Computed values

Formula, Symmetry, Theory, Result
trigonal Sr3O5H4, "P-3m1, no. 164", r2SCAN+rVV10, average QTAIM charge of Sr 1.61 e; average QTAIM charge of O -1.40 e; average QTAIM charge of H 0.54 e
trigonal Cr2ErTlO8, "P-3m1, no. 164", r²SCAN, average QTAIM charge of Tl 0.91 e; average QTAIM charge of Er 2.30 e; average QTAIM charge of Cr 2.22 e; average QTAIM charge of O -0.96 e
SmOF, R-3m, r²SCAN, average QTAIM charge of Sm 2.26 e; average QTAIM charge of O -1.41 e; average QTAIM charge of F -0.85 e
orthorhombic Pt8Y2B, "Amm2, no. 38", r²SCAN, average QTAIM charge of Y 1.94 e; average QTAIM charge of Pt -0.55 e; average QTAIM charge of B 0.50 e
triclinic Al3Fe3Si2, "P-1, no. 2", r²SCAN, average QTAIM charge of Fe -1.60 e; average QTAIM charge of Al 1.73 e; average QTAIM charge of Si -0.20 e
tetragonal Ga12AuCa2, "P4/mmm, no. 123", r²SCAN, average QTAIM charge of Ca 1.39 e; average QTAIM charge of Au -1.21 e; average QTAIM charge of Ga -0.13 e
rhombohedral Sn2AgNaI6, "R3, no. 146", r2SCAN+rVV10, average QTAIM charge of Na 0.86 e; average QTAIM charge of Ag 0.42 e; average QTAIM charge of Sn 0.99 e; average QTAIM charge of I -0.54 e
Y5FeAu2, Pbam, r²SCAN, average QTAIM charge of Y 1.40 e; average QTAIM charge of Fe -2.41 e; average QTAIM charge of Au -2.30 e
tetragonal Ga3Ni12V, "P4/mmm, no. 123", r²SCAN, average QTAIM charge of V 1.17 e; average QTAIM charge of Ni -0.21 e; average QTAIM charge of Ga 0.45 e
orthorhombic Rh2Hf, "Pnma, no. 62", r²SCAN, average QTAIM charge of Hf 1.73 e; average QTAIM charge of Rh -0.87 e
trigonal SrCs3As2O6, "P-3m1, no. 164", r²SCAN, average QTAIM charge of Cs 0.84 e; average QTAIM charge of Sr 1.67 e; average QTAIM charge of As 1.77 e; average QTAIM charge of O -1.29 e
tetragonal Pd7CaSb2, "I4/mmm, no. 139", r²SCAN, average QTAIM charge of Ca 1.33 e; average QTAIM charge of Pd -0.36 e; average QTAIM charge of Sb 0.60 e
hexagonal Pb3NiTb5, "P63/mcm, no. 193", r²SCAN, average QTAIM charge of Tb 1.39 e; average QTAIM charge of Ni -1.50 e; average QTAIM charge of Pb -1.82 e
monoclinic Ga2Ag3Sc4, "C2/m, no. 12", r²SCAN, average QTAIM charge of Sc 1.43 e; average QTAIM charge of Ag -1.03 e; average QTAIM charge of Ga -1.31 e
tetragonal Ru3Ta2Zr, "P4/mmm, no. 123", r²SCAN, average QTAIM charge of Zr 1.43 e; average QTAIM charge of Ta 1.27 e; average QTAIM charge of Ru -1.33 e
monoclinic MgCsPS4, "P21/m, no. 11", r2SCAN+rVV10, average QTAIM charge of Cs 0.83 e; average QTAIM charge of Mg 1.71 e; average QTAIM charge of P 1.63 e; average QTAIM charge of S -1.04 e
orthorhombic Ni5Ca, "Imma, no. 74", r²SCAN, average QTAIM charge of Ca 1.36 e; average QTAIM charge of Ni -0.27 e
monoclinic AgRaBr3, "C2/m, no. 12", r2SCAN+rVV10, average QTAIM charge of Ag 0.48 e; average QTAIM charge of Ra 1.61 e; average QTAIM charge of Br -0.69 e
Cs3Sr2US6, C2/m, r2SCAN+rVV10, average QTAIM charge of Cs 0.79 e; average QTAIM charge of Sr 1.53 e; average QTAIM charge of U 2.21 e; average QTAIM charge of S -1.27 e
Cs3Pb2I4Cl3, Imm2, r2SCAN+rVV10, average QTAIM charge of Cs 0.86 e; average QTAIM charge of Pb 1.16 e; average QTAIM charge of I -0.66 e; average QTAIM charge of Cl -0.74 e
orthorhombic ZnAg2SeBr2, "Cmc21, no. 36", r2SCAN+rVV10, average QTAIM charge of Ag 0.42 e; average QTAIM charge of Zn 0.91 e; average QTAIM charge of Se -0.72 e; average QTAIM charge of Br -0.51 e
orthorhombic AgCaO2, "Pmma, no. 51", r²SCAN, average QTAIM charge of Ag 0.83 e; average QTAIM charge of Ca 1.57 e; average QTAIM charge of O -1.20 e
CaIn2As2, R-3m, r2SCAN+rVV10, average QTAIM charge of Ca 1.44 e; average QTAIM charge of In 0.59 e; average QTAIM charge of As -1.31 e
TaRhP, Pnma, r²SCAN, average QTAIM charge of Ta 1.39 e; average QTAIM charge of Rh -0.52 e; average QTAIM charge of P -0.87 e
triclinic Cu3As2O8, "P-1, no. 2", r²SCAN, average QTAIM charge of Cu 1.27 e; average QTAIM charge of As 2.81 e; average QTAIM charge of O -1.18 e
ScTiCoNi, F-43m, r²SCAN, average QTAIM charge of Sc 1.49 e; average QTAIM charge of Ti 1.26 e; average QTAIM charge of Co -1.31 e; average QTAIM charge of Ni -1.45 e
tetragonal Ga8Ni4Mg, "I4/mmm, no. 139", r²SCAN, average QTAIM charge of Mg 1.64 e; average QTAIM charge of Ni -0.44 e; average QTAIM charge of Ga 0.01 e
monoclinic PtRh3Ge4, "Pm, no. 6", r²SCAN, average QTAIM charge of Rh -0.41 e; average QTAIM charge of Pt -0.70 e; average QTAIM charge of Ge 0.48 e
orthorhombic Ca3Sr4, "Immm, no. 71", r²SCAN, average QTAIM charge of Sr 0.61 e; average QTAIM charge of Ca -0.81 e
orthorhombic PtNi5Ti2, "Pbam, no. 55", r²SCAN, average QTAIM charge of Ti 1.51 e; average QTAIM charge of Ni -0.37 e; average QTAIM charge of Pt -1.14 e
rhombohedral Ag4Ge2Te5, "R-3m, no. 166", r2SCAN+rVV10, average QTAIM charge of Ag 0.14 e; average QTAIM charge of Ge 0.45 e; average QTAIM charge of Te -0.29 e
monoclinic Pt4RhNb, "C2/m, no. 12", r²SCAN, average QTAIM charge of Nb 1.69 e; average QTAIM charge of Rh 0.02 e; average QTAIM charge of Pt -0.43 e